| formula | symmetry | theory | mixing enthalpy with respect to R3 Na2TiTeO6 and R3 Li2TiTeO6 [meV per atom] |
|---|---|---|---|
| NaLiTiTeO6 | R3 | HSE06 | 0.644 |